DFT results

Hf2Zr3SiCN3 (Imm2) by PET-MAD-S 1.6 (machine-learned potential) (remark: doubtful: the cell and its end members may not have kept one structure) -> energy relative to the composition-weighted average of Hf2Zr3C2N3 and Hf2Zr3Si2N3 in their Immm forms 33.95 meV per atom